First-principles data

We ran DFT-HSE06 on a neutral Al$_{\mathrm{In}}$ center (site 5 of 5) in In$_5$AlP$_5$As [Pm] (24 atoms per supercell, pure elements as reference) (remark: doubtful: it includes the strain energy of another functional's geometry) and found that its formation energy is -0.66 eV.
When a neutral B$_{\mathrm{i}}$ center in Pt$_3$CuAl$_6$ [P3m1] (40 atoms per supercell, pure elements as reference) is calculated with r2SCAN+SOC (remark: doubtful: it includes the strain energy of another functional's geometry), the formation energy is 2.56 eV.
When a neutral V$_{\mathrm{Ga}}$ center in LaGa$_3$ [P6$_3$/mmc] (24-atom simulation cell, Ga-rich chemical potentials) is calculated with DFT-PBEsol, the formation energy is 1.57 eV.
We ran SCAN on a neutral B$_{\mathrm{As}}$ center (site 2 of 6) in GaBAs$_2$ [P3m1] (48 atoms per supercell, pure elements as reference) (remark: doubtful: it includes the strain energy of another functional's geometry) and found that its formation energy is 2.87 eV.
We ran vdW-DF2 on a neutral Hg$_{\mathrm{i}}$ center in MgCdHgTe$_3$ [P-4m2] (24 atoms per supercell, pure elements as reference) (remark: doubtful: it includes the strain energy of another functional's geometry) and found that its formation energy is 1.40 eV.
We ran r2SCAN+SOC on a neutral Hf$_{\mathrm{i}}$ center in HfPtGa$_6$ [R-3m] (32 atoms per supercell, pure elements as reference) (remark: doubtful: it includes the strain energy of another functional's geometry) and found that its formation energy is -0.17 eV.
We ran DFT (LDA) on a neutral P$_{\mathrm{Fe}}$ center in CaFeIrP$_2$ [I-4m2] (25 atoms per supercell, pure elements as reference) (remark: doubtful: it includes the strain energy of another functional's geometry) and found that its formation energy is 2.46 eV.
When a neutral Nb$_{\mathrm{Rh}}$ center in NbRhCo$_2$ [P4/mmm] (32 atoms per supercell, pure elements as reference) is calculated with optB86b-vdW (remark: doubtful: it includes the strain energy of another functional's geometry), the formation energy is 1.45 eV.
We ran r2SCAN+D3(BJ) on a neutral V$_{\mathrm{In}}$ center (site 5 of 6) in In$_3$NPSb [Cm] (36 atoms per supercell, pure elements as reference) and found that its formation energy is 2.93 eV.
When a neutral Se vacancy (site 2 of 5) in Hf4TaSe10 [P-3m1] (45-atom cell, from the pure elements) is calculated with r2SCAN+D3(BJ), the formation energy is 4.13 eV.
When a neutral Si-on-Sn antisite (site 1 of 2) in Si5GeSn4 [I-4m2] (30-atom cell, from the pure elements) is calculated with DFT-HSE06 (remark: doubtful: it includes the strain energy of another functional's geometry), the formation energy is -0.07 eV.
When a neutral Fe vacancy (12-fold site) in ZrFe6P4 [P-6m2] (33-atom cell, from the pure elements) is calculated with MACE-MPA-0 (machine-learned potential), the formation energy is 1.10 eV.
We ran mBEEF on a neutral V$_{\mathrm{In}}$ center (site 3 of 3) in In$_6$AlSb$_7$ [Imm2] (28 atoms per supercell, pure elements as reference) (remark: doubtful: it includes the strain energy of another functional's geometry) and found that its formation energy is 2.94 eV.
When a neutral V$_{\mathrm{W}}$ center (site 1 of 3) in TaNb$_2$W$_3$C$_3$ [P3m1] (36 atoms per supercell, pure elements as reference) is calculated with DFT-r2SCAN, the formation energy is 3.44 eV.
We ran DFT-HSE06 on a neutral Al$_{\mathrm{Cu}}$ center (next to 8 Pt and 4 Ru) in RuPt$_4$Cu$_2$Al [P4/mmm] (32 atoms per supercell, pure elements as reference) (remark: doubtful: it includes the strain energy of another functional's geometry) and found that its formation energy is -2.39 eV.
When a neutral Ga$_{\mathrm{Y}}$ center in Y$_3$GaO [Pm-3m] (40 atoms per supercell, pure elements as reference) is calculated with OFR2 (remark: doubtful: it includes the strain energy of another functional's geometry), the formation energy is 1.32 eV.
We ran DFT-PBEsol on a neutral V$_{\mathrm{Zr}}$ center in double perovskite CaHe$_2$ZrF$_6$ (40 atoms per supercell, pure elements as reference) (remark: doubtful: the cell's symmetry or starting geometry may have kept it from a lower structure) and found that its formation energy is 24.21 eV.
We ran DFT-r2SCAN on a neutral V$_{\mathrm{Ge}}$ center (site 2 of 7) in Sn$_5$Si$_2$Ge$_7$ [R3m] (42 atoms per supercell, pure elements as reference) (remark: doubtful: a label or description may not fit the structure that was computed) and found that its formation energy is 0.49 eV.
We ran DFT-r2SCAN on a neutral V$_{\mathrm{Mg}}$ center (site 5 of 7) in Mg$_{14}$GaSn [Amm2] (32 atoms per supercell, pure elements as reference) and found that its formation energy is 0.75 eV.
When a neutral Sn$_{\mathrm{Mg}}$ center in MgLaSn [P6$_3$/mmc] (36 atoms per supercell, pure elements as reference) is calculated with DFT-r2SCAN (remark: doubtful: it includes the strain energy of another functional's geometry), the formation energy is 0.14 eV.
When a neutral Bi$_{\mathrm{Rh}}$ center in RhPt$_2$Bi$_4$ [C2/m] (28 atoms per supercell, pure elements as reference) is calculated with DFT-HSE06 (remark: doubtful: it includes the strain energy of another functional's geometry), the formation energy is 2.53 eV.
We ran SevenNet-l3i5+D3(BJ) (machine-learned potential) on a neutral F interstitial in La2H2Cl3I [P3m1] (32-atom cell, from the pure elements) and found that its formation energy is -3.07 eV.
We ran r2SCAN+rVV10 on a neutral Rh$_{\mathrm{Ni}}$ center (next to 4 Nb, 4 Ni and 4 Rh) in Nb$_2$Rh$_3$Ni$_3$ [Pmmm] (32 atoms per supercell, pure elements as reference) and found that its formation energy is -0.38 eV.
When a neutral V$_{\mathrm{Cl}}$ center (2-fold site) in OsCl$_4$ (osmium tetrachloride) [Cmmm] (30-atom simulation cell, Os-rich chemical potentials) is calculated with DFT-PBEsol (remark: doubtful: it includes the strain energy of another functional's geometry), the formation energy is 2.59 eV.
We ran DFT-HSE06 on a neutral Se$_{\mathrm{S}}$ center (site 3 of 3) in Mg$_2$Cd$_6$S$_3$Se$_5$ [Cm] (32 atoms per supercell, pure elements as reference) (remark: doubtful: it includes the strain energy of another functional's geometry) and found that its formation energy is 0.07 eV.
We ran DFT-HSE06 on a neutral Se vacancy (site 1 of 5) in TaW3S3Se5 [Cm] (24-atom cell, from the pure elements) (remark: doubtful: it includes the strain energy of another functional's geometry) and found that its formation energy is 3.37 eV.
We ran DFT-PBEsol on a neutral Zr vacancy in Zr2RhNiCu2In2 [P-4m2] (32-atom cell, from the pure elements) and found that its formation energy is 1.96 eV.
When a neutral B$_{\mathrm{i}}$ center in CaPdGa$_2$Ge [I4mm] (25 atoms per supercell, pure elements as reference) is calculated with SevenNet-l3i5 (machine-learned potential), the formation energy is 1.64 eV.
We ran DFT-r2SCAN on a neutral V$_{\mathrm{Pb}}$ center (site 2 of 4) in Pb$_4$SnZnTe$_6$ [P1] (36 atoms per supercell, pure elements as reference) (remark: doubtful: it includes the strain energy of another functional's geometry) and found that its formation energy is 1.48 eV.
We ran DFT-PBEsol on a neutral S vacancy (4-fold site) in Hf4AuS8 [I-4m2] (26-atom cell, from the pure elements) and found that its formation energy is 1.79 eV.
We ran GAM on a neutral Cd vacancy in ZrCd3 [Pm-3m] (32-atom cell, Cd-rich) (remark: doubtful: it includes the strain energy of another functional's geometry) and found that its formation energy is 2.28 eV.
We ran DFT-PBEsol on a neutral Li interstitial in SrCuTeO6 [P312] (27-atom cell, from the pure elements) and found that its formation energy is -3.63 eV.